First-principles data

According to DFT (r2SCAN), Mg3SbN [R-3m] has a volume of 17.0 Å³ per atom.

According to r2SCAN+rVV10, Ac2MgAgSbAs2 [R3m] has a volume of 28.9 Å³ per atom.